DFT results

compound, symmetry, functional, result, measured
bismuth ferrite, R-3c, vdW-DF2, DOS near E_F (about ±0.2 eV) 0.711 states/eV per atom; spin polarization around the Fermi energy -64.17 %; largest atomic spin magnetic moment 2.852 Bohr magnetons, "BiFeO3 (perovskite, R3c): ordered moment = 3.7 μB (for Fe, neutron diffraction)"
SnCdZnO3, P-3m1, DFT-PBEsol, DOS near E_F (about ±0.4 eV) 0.122 states/eV per atom; Hill-averaged shear modulus G_H 32.94 GPa; aggregate Young's modulus Y (VRH) 91.56 GPa; c11 166.2 GPa; c12 122.6 GPa; c13 112.3 GPa, -